DFT results

Compound; Symmetry; System; Theory; Remark; Result
α-cristobalite SiO2(101) surface with 4.9 single silanol groups per nm²; -; "C atom (in C4H10AlO4; bonded to 2 H, O and Al) of the adsorbed product of the step O-AlMe(OiPr)* + O3 → O-Al(OiPr)(CH2-OOOH)* (earlier: AlMe2(OiPr) monomer binds at O-H and loses Me as CH4), surface coverage 0.61 nm⁻²"; r²SCAN+rVV10; the product may have lower forms; "shortest C–H bond length 1.09 Å; max. C-H bond distance 1.10 Å; bond length d(C-O) 1.48 Å; bond length d(C-Al) 1.99 Å; height relative to the topmost heavy atom of the surface before adsorption 2.3 Å"
cubic indium oxide; -; point defect Mn_In, charge 0, spin 2, on the In site with 6 O at a mean 2.19 Å, about C2 symmetry, nucleus: In with 6 O at 2.16 to 2.24 Å, 3.75 Å from the atom with the most spin, mean of 2 alike; r²SCAN on HSE06 geometries; the isotropic part lacks core polarization; "isotropic hyperfine coupling constant a_iso for ¹¹⁵In 13.1 MHz; anisotropic ¹¹⁵In hyperfine interaction constant b (A∥ = a + 2b) 0.55 MHz"
the gas-phase dissociation InCl2(OEt) → InCl2 + OEt; -; -; B2GP-PLYP-D3(BJ)//ωB97X-D3(BJ); "not checked against measurements; a structure keeps a stray imaginary mode"; BDE at 0 K 2.92 eV
hexagonal osmium (Os); P63/mmc, hexagonal; freestanding 1.19 nm thick membrane with (10-10) surface orientation, made, atomic layers: 10, termination: Os (both surfaces), as-cut outer layer spacing: 0.79 Å; PBEsol + non-self-consistent spin-orbit coupling on rescaled r²SCAN geometries; functionals differ widely on its moments; DOS at EF 0.935 states/(eV atom)
isolated system of one neutral arsenic atom and one neutral cadmium atom; -; lowest state found, referenced to the free atoms; scalar-relativistic CCSD(T); not checked against measurements; "interatomic potential at 2.4 Å 0.288 eV; interatomic potential at 2.6 Å 0.022 eV"
wurtzite AlN with In on 25% of the cation sites; -; stress-free, one quasi-random Al36In12N48 cell, uniform polarization reversal through the layered hexagonal structure; r2SCAN; not checked against measurements; "activation barrier for ferroelectric switching 340.5 meV per formula unit; ΔE(reversed − initial), same dopant site occupancy 1.3 meV per formula unit; spontaneous polarisation along c, taken as half the switched charge 127.3 μC/cm2"
the gas-phase dissociative electron attachment e⁻ + CH3C≡CH → CH2C≡CH⁻ + H; -; parent molecule: propyne; PBE0-D3(BJ)//ωB97X-D3(BJ); not checked against measurements; thermochemical threshold at 0 K 2.83 eV
vacancy-compensated Sr-doped Pca2₁ Hf0.5Zr0.5O2, Sr on 3.12% of cation sites and vacancies on 1.56% of O sites; -; (111) layer biaxially strained by -3%, one Zr16Hf15SrO63 quasirandom cell, no configurational averaging; r2SCAN; not checked against measurements; "mean static relative permittivity at constant strain 23.0; static dielectric constant normal to the film at fixed strain 25.3; mean high-frequency relative permittivity 4.84; εa at fixed strain (static, long axis) 19.4; static dielectric constant along b at fixed strain 23.2; static dielectric constant along the polar c axis at fixed strain 26.5"
Si-Ge bond breaking by HF(aq) in SiGe modeled as a Si(GeH3)(OH)2-GeH3 cluster; -; 3 additional explicit water molecules, 1 M etchant, associative mechanism; ωB97M-V/C-PCM//B3LYP-D4; "this method missed its lab check; ωB97M-V's barriers for Ge and SiGe are far above those from measured etch rates"; "ΔG‡(25 °C, largest rise from reactants or any earlier minimum) 61.8 kJ mol⁻¹; log10 of the Eyring rate constant per bond (s⁻¹) at 25 °C and 1 M etchant 2.0"
5-layer stack of BN in Ab Bc Ca Ab Bc stacking; -; sites labeled bottom to top, uppercase for anions and lowercase for cations; r²SCAN+rVV10; -; "lattice parameter fixed to that of the isolated monolayer 2.498 Å; potential step ΔV (upper minus lower vacuum) 488.2 mV; out-of-plane polarization P_2D (positive upward) 4.323 pC/m"
isolated system of one neutral chromium atom and one neutral tellurium atom; -; lowest-energy electronic solution found, head-on encounter, energy as ECM; scalar-relativistic ωB97M-V; not checked against measurements; "apsis of the collision at 1 eV 1.935 Å; apsis of the collision at 3 eV 1.841 Å; apsis of the collision at 10 eV 1.652 Å; apsis of the collision at 30 eV 1.414 Å; apsis of the collision at 100 eV 1.128 Å; apsis of the collision at 300 eV 0.865 Å"
amorphous In-Ga-Zn oxide (In:Ga:Zn = 1:3:2); -; "Zn atom (bonded to 4 O; 3.76 Å from the defect) at interstitial H (charge +1; as a hydroxyl; nearest metals Ga at 2.5 Å, In at 2.6 Å, Zn at 2.7 Å, Ga at 2.9 Å and Ga at 3.3 Å)"; HSE06 on r²SCAN geometries; "such values missed their lab check; a learned potential made the glass; the sign means little, as η is near 1"; nuclear quadrupole coupling constant C_Q of ⁶⁷Zn -11.6 MHz
isolated system of one neutral sulfur atom and one neutral tellurium atom; -; energy: CM frame, scattering: classical, potential: repulsive part, state: lowest found; scalar-relativistic ωB97M-V; not checked against measurements; "diffusion cross-section Q⁽¹⁾ at E = 100 eV 4.45 Å²; diffusion cross-section Q⁽¹⁾ at E = 300 eV 2.63 Å²; diffusion cross-section Q⁽¹⁾ at E = 1000 eV 1.35 Å²"
elementary step CH3CHCH* + * → CH3CCH* + H* on Rh(111); -; -; harmonic transition-state theory on RPBE//rev-vdW-DF2; -; "log10 k_fwd (s⁻¹) at 200 °C 10.5; log10 k_fwd (s⁻¹) at 300 °C 10.9; log10 k_fwd (s⁻¹) at 400 °C 11.2; lg(k_rev/s⁻¹) at 300 °C, site-normalised, unit coverages 6.8"
am-HfO2 with a surface OH concentration of 6.7 per nm²; -; "surface O atom (bonded to 2 Hf; accepting an H bond from N; 1.4 Å below the adsorbate-free surface's top heavy atom) beside reacted Zr(NMe2)4 (turned into C8H25N4Zr (with H from the slab, on Hf and O)), surface coverage 0.84 nm⁻²"; PBEsol ΔSCF on r²SCAN+rVV10 geometries; "its lab check passed, but had no case like this; one small patch, and a learned potential made the glass; other products may be lower"; "O 1s binding energy (referenced to the vacuum level of the adsorbate-free surface, calibrated to one measured line) 534.35 eV; O 1s core-level shift with respect to the substrate line -0.16 eV"
La-doped monoclinic Hf0.5Zr0.5O2 (P21/c) with La on 6.25% of cation sites and charge-compensating vacancies on 1.56% of O sites; -; lattice-matched to the polar phase's (001) plane under +1% biaxial strain, own minimum-energy orientation, cation disorder from a single Hf15Zr15La2O63 SQS; r²SCAN+rVV10; not checked against measurements; energy referenced to the polar Pca21 film -12.0 meV per formula unit
amorphous phase of In-Ga-Zn-O with 2:2:1 cation stoichiometry; -; "O atom (bonded to 2 In and 2 Ga; 2.41 Å from the defect) at interstitial H (charge -1; as H on metal; nearest metals In at 2.0 Å, Ga at 2.1 Å, In at 2.2 Å, Ga at 2.6 Å and Ga at 3.0 Å)"; r2SCAN; "such values missed their lab check; a learned potential made the glass; usually not the lowest form at this charge"; "¹⁷O C_Q 2.63 MHz; quadrupolar asymmetry parameter ηQ 0.73"
AlN(0001), with NH2 on three in four of the top Al atoms and NH3 on the rest; -; "C atom (in C5HF6O2, which has no bond to the surface; bonded to H and 2 C) of reacted hexafluoroacetylacetone (enol) (split into C5HF6O2 (with no bond to the surface) and H (on N)), coverage 1.00 per nm²"; HSE06 ΔSCF on r²SCAN+rVV10 geometries; "its lab check passed, but had no case like this; the slab has an unscreened polarization field; the slab's own field lowers the top's lines by roughly 0.55 eV against the substrate's; other products may be lower"; C 1s binding energy (referenced to the vacuum level of the adsorbate-free surface, calibrated to one measured line) 288.11 eV
clean tungsten (110) surface; -; "reaction HfCp2Me2 → Hf(C5H5)2Me* + Me* (HfCp2Me2 = bis(cyclopentadienyl)dimethylhafnium) at a full inhibitor layer of 3-hexyne (bound by hexyne → C6H9* + ½ H2; 3.4 per nm²), 1.48 nm² slab cell, gas phase at 10 Pa"; transition-state theory on rev-vdW-DF2//r²SCAN+rVV10; "not checked against measurements; a product has no bond to the surface, and might desorb; with estimated vibrations"; lg(k_rev/s⁻¹), T = 250 °C -1.3
amorphous InGaZnO4 of low density (5.53 g/cm³); -; "In atom (bonded to 5 O; 2.64 Å from the defect) at interstitial H (charge -1; as a hydroxyl; nearest metals Zn at 2.4 Å, In at 2.5 Å, In at 2.5 Å, In at 2.6 Å and Ga at 2.9 Å)"; LAK on r²SCAN geometries; "such values missed their lab check, which had only other elements; a learned potential made the glass; it may ionize in a larger cell; metals trap two of the electrons, and in HSE06 such forms are almost never as stable as charge +1"; ¹¹⁵In quadrupolar coupling constant C_Q 338 MHz
diamond cubic silicon; -; (Li_i–O_i) defect complex, lowest-energy configuration for each charge state; DD-r²SCAN; -; "minimum eigenvalue of the elastic dipole tensor P(q = +1), electron chemical potential at the VBM (positive for a defect that expands the host) 5.9 eV; intermediate principal double-force moment of the defect (elastic dipole, positive = expansive), charge +1, Fermi level at the top of the valence band 6.2 eV; largest principal value of the elastic dipole tensor in charge state +1 with the Fermi level at the VBM (positive for lattice expansion) 20.3 eV"
isolated system of one neutral zinc atom and one neutral molybdenum atom; -; unrestricted formalism, lowest electronic state obtained; scalar-relativistic Hartree-Fock; unlike r2SCAN's; "net unpaired electron count at an internuclear distance of 0.35 Å 2; net unpaired electron count at an internuclear distance of 0.4 Å 2; net unpaired electron count at an internuclear distance of 1 Å 4; net unpaired electron count at an internuclear distance of 1.1 Å 4; net unpaired electron count at an internuclear distance of 1.4 Å 6; net unpaired electron count at an internuclear distance of 1.5 Å 6"
*AlH2Cl → *AlH2 + *Cl on theta-CuAl2(001) (Al-terminated); -; -; optB88-vdW//rev-vdW-DF2; this method puts whole depositions too far uphill; reaction energy at infinite separation of the adsorbed species -0.03 eV
gaseous B(OMe)3; -; name: trimethoxyborane; r²SCAN-D4//ωB97X-D3(BJ); not checked against measurements; "ionization energy without geometry relaxation 9.78 eV; adiabatic ionisation energy 9.60 eV"
bare Cu(111); -; reaction SiMe(NMe2)3 → SiMe(NMe2)2* + NMe2* (SiMe(NMe2)3 = tris(dimethylamino)(methyl)silane), 0.88 nm² cell; optB88-vdW//r²SCAN+rVV10; "r2SCAN+rVV10 missed its lab check on barriers; crowded by its periodic images"; "ΔE‡ (from the adsorbed state) 1.58 eV; ΔETS (vs. separated reactants) 0.80 eV"
gaseous Ti(NMe2)(OH); -; name: (dimethylamido)(hydroxo)titanium; PBE0-D3(BJ)//ωB97X-D3(BJ); not checked against measurements; "ionization energy without geometry relaxation 6.30 eV; adiabatic ionisation energy 6.14 eV; vertical electron affinity EA_v 0.19 eV; adiabatic electron affinity 0.28 eV; negative-ion vertical detachment energy 0.31 eV"
the aqueous cleavage of the Nb-N bond of NbO(OH)2-NHNbO(OH)2 (a cluster model of the oxidised surface of a nitride of Nb) by acid hydrolysis with H3O⁺; -; 3 further explicit waters, etchant at 1 mol/L, hydrolysis; LC-ωPBE-D3(BJ)/SMD//B3LYP-D4; "this method missed its lab check; rough, as its top isn't a saddle; the metal has fewer neighbors than in many solids, so may react far more easily than its film; the metal may hold too few waters; ωB97M-V's barriers on metals are below measured ones; forms with a further bridge, which can be much lower, were left out"; "ΔG‡(25 °C, largest rise from reactants or any earlier minimum) 32.3 kJ mol⁻¹; log10 of the Eyring rate constant per bond (s⁻¹) at 25 °C and 1 M etchant 7.1"
amorphous Ta2O5 film surface with an areal OH density of 4.7/nm²; -; reaction O-H* + RuO4 → O-RuO3(OH)*, supercell area of 1.27 nm²; HSE06-D3(BJ)//r²SCAN+rVV10; "not checked against measurements; one patch of a glass that a learned potential made; the slab has a lower form"; ΔE, separated reactants → adsorbed products 0.64 eV
N impurity in the Σ19 (116)[1-10] symmetric tilt boundary of bcc molybdenum; -; interstitial solute, N/A = 3.27 nm⁻²; PBEsol + Landauer transport; "the same calculation in r2SCAN missed its lab check on pure metals' clean boundaries; may not be converged; the boundary changed form in its last relaxation"; "ΔγGB (specific resistance change from the clean GB) 0.125 fΩ m²; specific resistance 0.945 fΩ m²; R̄ 54.6 %; Landauer conductance divided by cross-sectional area 0.5780 ×10¹⁵ S/m²"
insertion MoOCl3(g) + SiCl2(g) → MoO(SiCl3)Cl2(g); -; -; PBE0-D3(BJ)//ωB97X-D3(BJ); the same calculation in ωB97M-V missed its lab check on transition metals' reaction enthalpies; ΔHr(T = 298 K) -185.1 kJ mol⁻¹
Ca2Rh5B4; Fmmm; r2SCAN structure, axes a < b < c; LAK; -; "G/A (ballistic) across (001) 0.432 ×10¹⁵ S/m²; G/A (ballistic) across (100) 0.408 ×10¹⁵ S/m²; G/A (ballistic) across (010) 0.368 ×10¹⁵ S/m²; G/A (ballistic) across (110) 0.407 ×10¹⁵ S/m²; G/A (ballistic) across (101) 0.416 ×10¹⁵ S/m²; G/A (ballistic) across (011) 0.423 ×10¹⁵ S/m²"
gas-phase reaction Hf(MeCp)2Me(OMe) + NH3 → Hf(MeCp)2(NH2)(OMe) + CH4; -; -; transition-state theory on PBE0-D3(BJ); "not checked against measurements; the barrier from the reactants' complex may be much higher"; "log10 of the rate per molecule in s⁻¹ at a co-reactant partial pressure of 100 Pa and 200 °C -8.9; log10 of the rate per molecule in s⁻¹ at a co-reactant partial pressure of 100 Pa and 300 °C -6.9; log10 of the rate per molecule in s⁻¹ at a co-reactant partial pressure of 100 Pa and 400 °C -5.6"